Relaxed structures from a DFT study of these cases:
- an S vacancy with added F near the interface of amorphous Al2O3 on monolayer MoS2
- an S vacancy near the interface of amorphous Al2O3 on monolayer MoS2

They can include metastable forms and reference structures, such as a clean host or a free molecule. Learned potentials proposed many of the starting structures, and made any amorphous part.

A periodic cell (Al60FH8Mo16O94S32, charge +2, net moment 1 μB), relaxed in r2SCAN+rVV10:
211
Lattice="12.6898 0 0 0 10.9897 0 0 0 19.6064" pbc="T T T"
S 4.835 4.445 1.324
S 0.053 7.168 1.349
S 3.213 7.208 1.303
S 6.416 7.177 1.316
S 3.239 1.673 1.368
S 6.411 1.683 1.362
S 9.584 1.684 1.392
S 8.004 4.428 1.359
S 11.159 4.43 1.387
S 1.579 4.455 1.363
S 9.58 7.183 1.371
S 1.691 9.934 1.398
S 4.794 9.947 1.359
S 8.001 9.932 1.363
S 11.159 9.93 1.389
S 0.035 1.7 1.452
Mo 4.808 6.31 2.829
Mo 4.824 0.782 2.933
Mo 7.985 0.767 2.934
Mo 3.193 3.541 2.878
Mo 6.427 3.516 2.918
Mo 9.576 3.526 2.947
Mo 1.651 6.277 2.879
Mo 7.978 6.264 2.914
Mo 11.166 6.266 2.934
Mo 0.075 9.001 2.921
Mo 3.244 9.002 2.909
Mo 6.393 9.009 2.899
Mo 9.577 9.011 2.939
Mo 1.659 0.776 2.95
Mo 11.158 0.76 2.966
Mo 0.045 3.541 2.981
F 3.239 7.188 4.107
S 4.779 4.481 4.351
S 6.36 7.189 4.442
S 0.065 1.689 4.527
S 3.244 1.72 4.473
S 6.407 1.69 4.492
S 9.565 1.685 4.506
S 7.984 4.446 4.493
S 1.662 4.485 4.475
S 11.145 4.459 4.513
S 0.103 7.174 4.474
S 9.566 7.178 4.484
S 1.667 9.893 4.469
S 4.81 9.912 4.475
S 7.972 9.916 4.483
S 11.176 9.904 4.504
S 4.41 5.184 6.245
H 2 10.527 6.597
H 8.499 6.884 6.817
H 9.296 2.215 7.202
H 3.414 2.344 7.316
O 2.434 2.632 7.316
O 11.528 3.545 7.321
O 2.454 10.852 7.388
O 11.758 6.621 7.712
O 10.682 9.172 7.661
O 12.528 0.646 7.831
O 4.87 2.019 7.809
O 8.642 6.876 7.773
O 0.895 8.901 7.866
O 9.654 1.727 7.95
O 6.8 4.52 8.143
Al 12.095 4.937 8.131
O 1.184 5.35 8.074
Al 1.548 1.274 8.175
Al 11.499 2.086 8.244
O 3.989 4.766 8.198
Al 10.346 7.595 8.241
Al 12.137 9.887 8.236
Al 0.895 7.155 8.331
O 2.865 7.557 8.341
Al 5.461 3.506 8.542
Al 2.164 3.96 8.534
Al 2.677 9.367 8.491
O 4.693 9.869 8.469
Al 5.296 0.586 8.745
Al 7.265 6.064 8.703
O 5.742 7.108 8.66
Al 4.076 6.447 8.906
O 0.705 2.768 9.102
O 6.957 1.095 9.162
Al 8.672 1.439 9.43
Al 5.684 8.722 9.428
O 2.526 1.087 9.646
O 11.676 4.874 9.875
O 10.214 7.283 9.949
O 11.116 1.971 10.011
O 0.368 7.328 10.029
O 12.154 9.914 10.018
O 9.512 0.095 10.205
O 2.738 3.74 10.185
O 5.357 3.333 10.299
O 7.044 9.357 10.291
O 2.306 9.64 10.251
O 7.723 6.218 10.4
O 4.995 0.506 10.553
O 3.794 6.141 10.611
Al 1.697 2.325 10.657
O 8.141 2.588 10.693
Al 11.39 0.306 10.847
Al 11.81 3.389 10.803
Al 11.642 6.465 10.801
O 4.798 8.538 10.939
Al 0.713 8.867 10.935
Al 3.248 0.134 10.986
Al 6.341 1.87 10.965
Al 8.383 10.144 11.132
Al 4.092 4.419 11.186
O 0.386 0.881 11.39
Al 9.045 7.202 11.393
Al 3.549 7.566 11.713
O 0.585 3.242 11.835
Al 5.755 9.951 11.8
Al 6.943 5.649 11.872
O 9.295 8.885 11.93
O 7.172 0.213 12.027
Al 8.918 3.154 12.138
O 10.622 3.6 12.116
O 10.353 6.279 12.15
O 2.744 1.671 12.165
O 1.887 7.953 12.179
O 5.424 4.973 12.345
O 12.68 5.712 12.275
O 12.173 8.424 12.33
O 4.018 10.327 12.466
O 10.798 10.867 12.527
O 5.98 2.284 12.709
O 2.979 4.376 12.686
O 7.804 4.347 12.769
O 7.846 6.837 12.825
Al 0.891 1.534 12.942
Al 1.107 4.434 13.116
Al 10.71 9.151 13.111
Al 11.038 5.012 13.17
Al 0.586 7.179 13.16
O 8.925 1.824 13.264
O 6.321 9.047 13.251
O 4.129 7.133 13.387
Al 10.43 1.072 13.739
Al 7.194 1.267 13.702
Al 3.322 2.707 13.656
O 1.532 0.034 13.834
Al 6.194 3.834 13.759
Al 3.267 10.823 13.919
O 12.115 1.566 14.091
Al 3.492 5.596 14.076
O 1.581 2.861 14.153
Al 8.196 5.776 14.199
O 1.667 5.883 14.175
Al 5.026 8.405 14.228
O 12.284 4.367 14.338
O 9.741 4.881 14.391
O 4.441 3.889 14.541
O 9.575 8.657 14.541
O 3.849 1.298 14.711
O 12.211 7.157 14.688
Al 7.603 9.15 14.814
O 6.99 2.641 14.9
O 6.646 5.274 14.894
O 11.827 9.743 14.885
O 7.062 10.917 14.866
O 3.759 9.495 14.991
Al 0.345 10.971 15.108
O 9.9 0.438 15.249
Al 0.002 2.853 15.4
O 6.141 8.245 15.561
Al 0.17 5.663 15.694
O 8.55 6.606 15.823
Al 10.218 7.155 15.834
O 3.742 5.863 15.884
Al 12.65 8.387 15.999
Al 10.021 4.381 16.105
Al 10.126 9.816 16.081
O 0.59 1.311 16.265
O 10.907 2.843 16.253
Al 4.55 4.337 16.302
O 1.223 9.671 16.287
Al 4.191 1.445 16.462
O 0.786 4.134 16.499
O 11.128 5.707 16.462
O 8.354 9.638 16.5
O 1.084 7.03 16.649
Al 2.972 9.534 16.561
Al 7.177 0.035 16.707
Al 9.953 1.423 16.706
Al 7.138 2.775 16.663
Al 7.202 5.534 16.683
O 11.028 8.386 16.814
O 3.471 3.023 16.888
O 8.454 4.158 16.865
O 5.842 1.327 16.954
O 6.021 4.105 17.143
O 8.273 1.456 17.199
Al 2.743 6.626 17.169
Al 5.677 8.098 17.248
O 3.11 0.211 17.26
O 3.74 8.157 17.388
O 10.662 0.03 17.529
Al 2.068 3.833 17.64
Al 1.439 0.776 17.677
O 6.419 6.673 17.773
O 6.055 9.808 17.758
H 11.452 10.936 18.094
O 2.692 5.302 18.282
H 5.443 10.291 18.324
O 1.556 2.366 18.566
H 0.425 9.889 18.658
O 0.406 10.847 18.732
H 0.839 2.425 19.219

A periodic cell (Al60FH8Mo16O94S32, charge +3), relaxed in r2SCAN+rVV10:
211
Lattice="12.6898 0 0 0 10.9897 0 0 0 19.6064" pbc="T T T"
S 3.449 1.499 1.386
S 6.642 1.503 1.366
S 9.812 1.503 1.408
S 1.849 4.244 1.434
S 5.038 4.237 1.366
S 8.224 4.248 1.381
S 11.394 4.245 1.407
S 0.278 6.996 1.38
S 3.452 6.985 1.36
S 6.639 6.993 1.365
S 9.806 7.005 1.39
S 1.875 9.739 1.398
S 5.044 9.74 1.364
S 8.232 9.751 1.377
S 11.37 9.756 1.415
S 0.247 1.51 1.492
Mo 5.052 0.587 2.912
Mo 8.211 0.588 2.937
Mo 3.46 3.333 2.941
Mo 6.627 3.334 2.922
Mo 1.873 6.08 2.93
Mo 5.046 6.072 2.904
Mo 8.209 6.083 2.926
Mo 11.386 6.086 2.944
Mo 0.276 8.828 2.937
Mo 3.464 8.813 2.921
Mo 6.638 8.829 2.91
Mo 1.869 0.577 2.953
Mo 11.371 0.577 2.992
Mo 0.273 3.348 3.007
Mo 9.797 3.342 2.954
Mo 9.796 8.833 2.952
S 3.474 6.974 4.448
S 5.06 9.747 4.445
S 0.292 1.493 4.537
S 3.479 1.494 4.472
S 6.623 1.506 4.479
S 9.777 1.509 4.509
S 1.892 4.267 4.513
S 5.052 4.254 4.478
S 8.197 4.258 4.488
S 11.366 4.273 4.504
S 0.292 6.999 4.487
S 6.621 7.001 4.471
S 9.791 6.998 4.49
S 1.873 9.724 4.456
S 8.201 9.745 4.49
S 11.385 9.723 4.519
F 3.489 8.736 6.383
H 3.155 0.391 6.785
H 8.405 6.993 6.804
H 9.189 2.135 7.114
O 2.401 0.015 7.256
H 3.346 2.425 7.291
O 2.359 2.678 7.317
O 11.486 3.615 7.301
O 11.713 6.683 7.722
O 10.655 9.233 7.737
O 12.446 0.695 7.809
O 4.797 2.068 7.774
O 8.57 6.964 7.757
O 0.902 8.973 7.825
Al 2.786 9.28 7.82
O 9.586 1.758 7.905
O 6.69 4.624 8.035
Al 1.444 1.328 8.126
Al 12.062 4.999 8.132
O 1.136 5.416 8.146
Al 11.419 2.145 8.211
O 3.884 4.806 8.152
Al 10.287 7.623 8.239
Al 12.15 9.945 8.215
Al 5.303 3.655 8.415
Al 0.891 7.233 8.411
O 4.64 9.964 8.443
Al 2.214 4.058 8.495
O 2.757 7.605 8.568
Al 5.268 0.659 8.724
Al 7.169 6.139 8.66
O 5.647 7.177 8.661
Al 4.005 6.422 8.841
O 0.593 2.79 9.088
O 6.926 1.116 9.15
Al 8.631 1.5 9.412
Al 5.539 8.779 9.431
O 2.311 1.012 9.688
O 11.589 4.919 9.865
O 10.126 7.316 9.942
O 10.948 2.04 9.966
O 12.118 10.029 10.026
O 0.231 7.439 10.054
O 9.422 0.12 10.198
O 5.315 3.43 10.213
O 2.693 3.65 10.175
O 6.909 9.381 10.336
O 7.643 6.24 10.367
O 4.898 0.684 10.499
Al 1.531 2.352 10.643
O 3.758 6.125 10.59
O 8.071 2.631 10.686
O 2.105 9.887 10.659
Al 11.212 0.376 10.833
Al 11.705 3.426 10.781
Al 11.545 6.492 10.793
Al 6.265 1.961 10.907
O 4.645 8.628 10.956
Al 0.593 8.935 11.011
Al 3.246 0.26 11.076
Al 8.287 10.173 11.125
Al 4.035 4.427 11.159
O 0.164 1.055 11.394
Al 8.954 7.228 11.371
Al 3.487 7.524 11.684
O 0.5 3.336 11.799
Al 6.87 5.654 11.833
Al 5.721 9.937 11.848
O 9.215 8.913 11.908
O 7.1 0.211 12.057
Al 8.842 3.184 12.14
O 10.543 3.638 12.114
O 10.269 6.325 12.149
O 1.827 7.926 12.149
O 2.615 1.703 12.165
O 5.359 4.974 12.331
O 12.588 5.766 12.277
O 12.116 8.506 12.392
O 4.089 10.489 12.522
O 10.692 10.903 12.528
O 5.919 2.328 12.67
O 2.903 4.4 12.669
O 7.737 4.382 12.767
O 7.757 6.857 12.793
Al 0.809 1.555 12.97
Al 1.023 4.478 13.113
Al 10.604 9.19 13.116
Al 10.96 5.052 13.17
Al 0.506 7.21 13.181
O 8.845 1.856 13.266
O 6.273 9.01 13.283
O 4.068 7.137 13.373
Al 7.111 1.282 13.679
Al 3.23 2.745 13.659
Al 6.113 3.862 13.747
O 1.456 0.045 13.819
Al 10.346 1.103 13.757
Al 3.205 10.847 13.94
O 12.036 1.587 14.104
O 1.488 2.895 14.143
Al 3.412 5.616 14.074
Al 8.112 5.807 14.181
O 1.594 5.921 14.164
O 12.205 4.401 14.34
Al 4.95 8.392 14.255
O 9.664 4.925 14.391
O 4.356 3.923 14.536
O 9.484 8.695 14.538
O 3.749 1.339 14.72
O 12.126 7.181 14.702
Al 7.534 9.151 14.837
O 6.895 2.655 14.887
O 6.565 5.303 14.879
O 11.733 9.783 14.916
O 6.985 10.922 14.863
O 3.675 9.495 14.984
Al 0.282 10.982 15.124
O 9.807 0.47 15.261
Al 12.611 2.875 15.412
O 6.059 8.267 15.595
Al 0.075 5.684 15.717
O 8.453 6.656 15.803
Al 10.133 7.173 15.841
O 3.659 5.897 15.883
Al 12.566 8.407 16.018
Al 9.943 4.399 16.098
Al 10.069 9.849 16.082
O 0.53 1.331 16.271
O 10.829 2.864 16.252
Al 4.46 4.367 16.304
O 1.154 9.68 16.271
Al 4.107 1.477 16.468
O 0.704 4.154 16.506
O 11.036 5.727 16.474
O 8.281 9.678 16.507
Al 2.9 9.55 16.566
Al 7.089 0.069 16.716
Al 9.876 1.448 16.723
Al 7.056 2.805 16.656
Al 7.119 5.564 16.67
O 0.996 7.047 16.66
O 8.369 4.187 16.841
O 10.937 8.404 16.821
O 5.763 1.362 16.944
O 3.389 3.053 16.885
O 5.94 4.14 17.128
O 8.191 1.487 17.202
Al 2.658 6.648 17.179
O 3.041 0.227 17.252
Al 5.587 8.127 17.28
O 3.66 8.177 17.401
O 10.604 0.055 17.53
Al 1.376 0.794 17.69
Al 1.987 3.852 17.653
O 6.355 6.703 17.782
O 5.978 9.842 17.761
H 11.38 10.941 18.11
O 2.614 5.322 18.284
H 5.401 10.315 18.372
O 1.508 2.377 18.575
H 0.429 9.875 18.709
O 0.38 10.833 18.746
H 0.856 2.422 19.292

A periodic cell (Al60FH8Mo16O94S32, net moment 1 μB), relaxed in r2SCAN+rVV10:
211
Lattice="12.6898 0 0 0 10.9897 0 0 0 19.6064" pbc="T T T"
S 0.585 7.039 1.546
S 0.56 1.548 1.628
S 3.753 1.539 1.57
S 6.924 1.542 1.57
S 10.092 1.542 1.567
S 2.167 4.291 1.578
S 5.339 4.283 1.569
S 8.506 4.285 1.565
S 11.687 4.288 1.553
S 3.763 7.029 1.558
S 6.921 7.034 1.569
S 10.083 7.043 1.554
S 2.177 9.778 1.566
S 5.344 9.782 1.567
S 8.504 9.786 1.566
S 11.659 9.781 1.575
Mo 2.168 0.619 3.128
Mo 5.341 0.623 3.128
Mo 8.508 0.625 3.127
Mo 11.669 0.62 3.133
Mo 0.577 3.391 3.143
Mo 3.752 3.371 3.131
Mo 6.925 3.372 3.132
Mo 10.1 3.381 3.121
Mo 2.17 6.126 3.117
Mo 5.338 6.111 3.127
Mo 8.51 6.116 3.119
Mo 11.682 6.13 3.097
Mo 0.572 8.864 3.111
Mo 3.762 8.856 3.119
Mo 6.927 8.87 3.129
Mo 10.088 8.869 3.127
S 0.573 1.543 4.691
S 3.749 1.529 4.678
S 6.925 1.54 4.69
S 10.098 1.551 4.677
S 2.169 4.306 4.688
S 5.337 4.282 4.69
S 8.517 4.289 4.689
S 11.68 4.325 4.659
S 0.575 7.036 4.668
S 3.753 7.03 4.683
S 6.925 7.032 4.678
S 10.098 7.035 4.67
S 2.164 9.756 4.655
S 5.34 9.782 4.686
S 8.511 9.785 4.692
S 11.681 9.775 4.683
H 8.113 7.285 6.818
H 2.895 0.112 7.013
H 3.22 2.28 7.324
O 11.23 3.397 7.28
O 2.257 2.508 7.442
H 9.124 0.421 7.454
O 2.095 10.818 7.466
O 4.914 2.118 7.658
O 11.46 6.453 7.672
O 8.377 7.032 7.715
O 0.471 8.748 7.712
O 10.375 9.16 7.712
O 12.27 0.586 7.849
O 9.335 1.311 7.773
O 6.32 10.147 7.792
O 6.579 4.736 7.914
F 3.974 9.239 7.935
Al 11.056 1.878 7.998
O 3.752 4.802 8.013
O 0.88 5.169 8.002
Al 11.826 4.748 8.131
O 2.41 7.314 8.101
Al 0.557 6.967 8.203
Al 10.1 7.522 8.176
Al 2.179 9.101 8.155
Al 11.864 9.837 8.222
Al 1.254 1.249 8.345
Al 5.221 3.747 8.284
Al 5.671 0.757 8.431
Al 2.114 4.005 8.466
O 5.487 7.263 8.517
Al 6.984 6.238 8.608
Al 3.855 6.464 8.641
Al 5.465 9.031 9.1
O 0.552 2.727 9.27
O 6.977 1.424 9.357
Al 8.788 1.61 9.532
O 4.785 10.895 9.7
O 2.216 0.963 9.845
O 10.675 1.997 9.758
O 11.494 4.688 9.878
O 0.088 7.225 9.932
O 10.031 7.174 9.878
O 2.012 9.387 9.938
O 11.987 9.941 10.019
O 5.311 3.622 10.107
O 2.726 3.725 10.111
O 9.325 0.083 10.249
O 6.869 9.302 10.232
O 7.49 6.292 10.315
O 3.623 6.211 10.416
Al 3.207 10.637 10.45
Al 1.747 2.421 10.734
O 8.242 2.911 10.661
Al 11.832 3.079 10.7
Al 11.428 6.279 10.712
O 4.504 8.673 10.692
Al 11.081 0.266 10.839
Al 6.479 2.46 10.79
Al 0.464 8.74 10.826
Al 3.972 4.561 11.081
Al 8.174 10.114 11.101
Al 8.886 7.182 11.299
O 12.455 1.268 11.402
Al 3.355 7.607 11.501
Al 5.626 9.937 11.608
O 0.575 3.377 11.835
Al 6.764 5.759 11.811
O 9.169 8.863 11.827
O 6.998 0.193 11.961
O 1.693 7.973 12.039
O 10.65 3.488 12.132
O 10.135 6.156 12.059
O 3.915 10.582 12.11
Al 8.906 3.321 12.212
O 2.521 1.827 12.313
O 5.251 5.076 12.291
O 12.499 5.774 12.266
O 12.001 8.466 12.314
O 5.933 2.425 12.492
O 2.834 4.519 12.607
O 10.575 10.869 12.551
O 7.644 4.446 12.692
O 7.708 6.912 12.758
Al 0.651 1.728 12.915
Al 0.981 4.564 13.11
Al 10.945 4.98 13.112
Al 0.424 7.246 13.131
O 6.135 9.072 13.081
Al 10.52 9.162 13.056
O 8.763 1.883 13.187
O 3.968 7.258 13.175
Al 3.066 0.128 13.528
Al 7.025 1.308 13.536
O 1.294 0.148 13.677
Al 10.27 1.146 13.706
Al 3.105 2.887 13.687
Al 6.014 3.92 13.71
Al 3.404 5.728 13.933
O 11.936 1.669 14.119
Al 8.074 5.804 14.094
O 1.548 6.02 14.115
Al 4.825 8.523 14.071
O 1.395 3.03 14.226
O 9.578 4.808 14.29
O 12.144 4.48 14.369
O 4.265 4.032 14.508
O 9.415 8.701 14.472
O 3.729 1.414 14.559
O 12.057 7.245 14.675
Al 7.439 9.215 14.712
O 3.573 9.7 14.658
O 6.908 10.972 14.743
O 6.777 2.671 14.776
O 6.515 5.347 14.783
O 11.637 9.851 14.901
Al 0.204 0.063 15.044
O 9.724 0.54 15.222
Al 12.53 2.938 15.429
O 5.946 8.366 15.414
Al 12.65 5.744 15.714
O 3.7 6.123 15.668
O 8.412 6.632 15.713
Al 10.044 7.249 15.791
Al 9.824 4.44 16.044
Al 12.487 8.483 15.97
Al 9.986 9.909 16.02
O 1.113 9.712 16.088
O 0.461 1.371 16.254
Al 4.055 1.526 16.297
O 10.743 2.928 16.267
Al 2.859 9.679 16.27
Al 4.236 4.539 16.379
O 10.913 5.781 16.408
O 8.196 9.701 16.396
Al 7.024 0.109 16.595
Al 6.924 2.838 16.55
O 0.575 4.228 16.569
Al 6.995 5.588 16.562
O 0.914 7.084 16.648
Al 9.791 1.5 16.692
O 3.263 3.043 16.726
O 5.685 1.394 16.839
O 8.241 4.21 16.763
O 10.854 8.46 16.778
Al 2.639 6.771 16.948
O 5.801 4.182 17.01
O 2.997 0.281 17.088
O 8.093 1.534 17.116
Al 5.508 8.199 17.105
O 3.589 8.315 17.163
O 10.515 0.097 17.492
Al 1.369 0.84 17.64
Al 1.938 3.853 17.576
O 6.226 6.761 17.615
O 5.908 9.891 17.642
O 2.886 5.286 17.863
H 11.287 10.939 18.066
H 5.304 10.368 18.221
O 1.536 2.41 18.558
O 0.395 10.851 18.671
H 0.632 9.982 18.995
H 1.049 2.384 19.402

A periodic cell (Al60FH8Mo16O94S32, charge -3, net moment 2 μB), relaxed in r2SCAN+rVV10:
211
Lattice="12.6898 0 0 0 10.9897 0 0 0 19.6064" pbc="T T T"
S 5.061 4.453 1.398
S 3.471 7.252 1.417
S 6.689 7.274 1.413
S 5.088 10.027 1.428
S 3.477 1.739 1.478
S 6.656 1.748 1.463
S 9.822 1.753 1.494
S 1.847 4.494 1.455
S 8.232 4.502 1.468
S 11.398 4.496 1.483
S 0.268 7.246 1.452
S 9.813 7.265 1.475
S 1.903 9.968 1.504
S 8.243 10.004 1.479
S 11.381 9.997 1.507
S 0.272 1.752 1.555
Mo 5.108 6.303 2.881
Mo 1.896 0.829 3.04
Mo 5.077 0.829 3.022
Mo 8.226 0.84 3.037
Mo 3.464 3.595 3.007
Mo 6.632 3.581 3.009
Mo 9.812 3.596 3.038
Mo 1.839 6.317 2.977
Mo 8.22 6.344 3.011
Mo 11.392 6.334 3.027
Mo 0.274 9.05 3.042
Mo 3.573 9.101 2.978
Mo 6.641 9.093 3.022
Mo 11.393 0.827 3.071
Mo 0.296 3.598 3.067
Mo 9.81 9.089 3.054
F 3.199 7.31 4.209
S 5.034 4.565 4.536
S 1.944 9.947 4.549
S 0.315 1.748 4.619
S 3.488 1.757 4.57
S 6.635 1.765 4.591
S 9.801 1.768 4.596
S 1.912 4.537 4.587
S 8.205 4.513 4.576
S 11.388 4.525 4.593
S 0.305 7.227 4.583
S 6.571 7.241 4.551
S 9.798 7.245 4.589
S 5.07 9.977 4.606
S 8.214 9.997 4.603
S 11.406 9.981 4.622
H 8.36 6.895 6.794
S 3.683 7.975 6.834
H 2.721 10.699 6.818
H 9.057 1.423 6.973
O 11.546 3.287 7.28
H 3.363 2.202 7.451
O 2.375 2.466 7.523
O 8.593 6.776 7.725
O 2.409 10.695 7.732
O 9.545 1.391 7.799
O 4.899 2.07 7.787
O 11.623 6.32 7.797
O 10.559 8.99 7.751
O 12.461 0.465 7.904
O 0.628 8.58 7.879
O 5.717 10.081 7.949
O 6.809 4.507 8.021
Al 11.292 1.813 8.078
O 3.978 4.774 8.074
O 1.079 5.132 8.12
Al 12.037 4.634 8.192
Al 10.258 7.377 8.24
Al 2.321 8.928 8.345
Al 12.008 9.718 8.291
Al 1.447 1.158 8.434
Al 5.387 3.634 8.426
Al 2.385 4.017 8.46
Al 0.685 6.872 8.512
Al 5.633 0.676 8.555
Al 4.064 6.511 8.581
O 5.848 7.109 8.618
Al 7.23 6.009 8.688
Al 5.791 8.809 9.087
O 7.11 1.336 9.194
O 2.438 7.211 9.192
O 0.612 2.571 9.388
Al 8.85 1.514 9.497
O 10.774 1.879 9.812
O 2.457 0.994 9.906
O 11.603 4.568 9.93
O 10.036 7.03 9.935
O 12.67 7.208 10.103
O 1.98 9.533 10.092
O 12 9.868 10.088
O 5.438 3.449 10.247
O 2.812 3.773 10.162
O 9.402 10.963 10.218
O 5.066 0.435 10.317
O 7.629 6.107 10.417
O 4.43 8.882 10.358
O 6.958 9.226 10.371
O 4.205 6.137 10.475
Al 3.381 10.615 10.54
O 8.245 2.664 10.743
Al 1.9 2.416 10.774
Al 11.938 2.948 10.758
Al 11.423 6.145 10.777
Al 11.115 0.207 10.867
Al 6.434 1.998 10.86
Al 0.504 8.731 10.922
Al 4.164 4.48 11.122
Al 3.333 7.56 11.158
Al 8.302 10.039 11.156
Al 8.928 7.086 11.38
O 12.48 1.172 11.507
Al 5.732 10.061 11.574
O 0.674 3.284 11.9
Al 6.802 5.641 11.877
O 9.267 8.766 11.887
O 7.173 0.247 11.956
O 1.75 7.819 11.986
Al 8.946 3.206 12.206
O 10.702 3.408 12.166
O 10.184 6.077 12.156
O 3.954 10.338 12.249
O 12.539 5.667 12.33
O 2.624 1.739 12.373
O 5.321 4.969 12.491
O 12.122 8.469 12.46
O 5.977 2.306 12.626
O 2.934 4.429 12.645
O 10.562 10.813 12.589
O 7.738 4.36 12.756
O 7.729 6.834 12.826
Al 0.734 1.651 12.952
O 4.041 7.277 13.014
O 6.234 9.126 13.039
Al 0.514 7.152 13.141
Al 10.599 9.115 13.132
Al 1.082 4.495 13.162
Al 11.01 4.875 13.178
O 8.85 1.861 13.312
Al 3.117 0.046 13.588
Al 7.131 1.276 13.628
O 1.349 0.075 13.719
Al 3.2 2.809 13.743
Al 10.34 1.087 13.765
Al 6.091 3.806 13.795
Al 3.573 5.729 13.822
Al 4.857 8.542 13.934
Al 8.149 5.705 14.137
O 1.651 5.983 14.102
O 12.007 1.596 14.173
O 1.481 2.956 14.28
O 12.225 4.392 14.435
O 9.668 4.737 14.381
O 9.466 8.634 14.513
O 3.777 1.319 14.632
O 4.361 3.898 14.586
O 12.074 7.128 14.728
Al 7.475 9.15 14.694
O 3.63 9.638 14.718
O 6.975 10.915 14.782
O 6.888 2.601 14.885
O 6.61 5.24 14.856
O 11.682 9.773 14.932
Al 0.261 10.966 15.079
O 9.789 0.455 15.275
O 5.97 8.292 15.324
Al 12.61 2.854 15.475
O 3.812 6.069 15.597
Al -0.001 5.649 15.782
O 8.504 6.539 15.76
Al 10.143 7.141 15.8
Al 12.542 8.396 15.996
Al 9.885 4.352 16.13
O 1.171 9.611 16.074
Al 10.017 9.81 16.062
O 0.525 1.285 16.288
O 10.805 2.835 16.337
Al 2.909 9.606 16.31
Al 4.115 1.439 16.359
Al 4.305 4.469 16.376
O 8.227 9.613 16.42
O 10.984 5.682 16.506
Al 7.073 0.026 16.631
Al 6.986 2.763 16.648
O 0.644 4.144 16.628
Al 7.071 5.504 16.609
O 0.981 6.992 16.653
Al 9.85 1.401 16.751
O 3.338 2.954 16.789
O 10.91 8.369 16.805
O 5.745 1.316 16.904
O 8.311 4.13 16.871
Al 2.722 6.695 16.868
Al 5.544 8.112 17.02
O 3.04 0.199 17.149
O 5.857 4.112 17.071
O 8.153 1.439 17.184
O 3.644 8.226 17.152
O 10.546 10.975 17.548
Al 2.026 3.785 17.617
O 6.28 6.709 17.59
O 5.928 9.791 17.602
Al 1.421 0.786 17.688
O 2.998 5.223 17.79
H 11.35 10.822 18.083
H 5.377 10.21 18.274
O 1.586 2.352 18.595
O 0.365 10.749 18.57
H 0.649 10.208 19.313
H 1.003 2.357 19.384
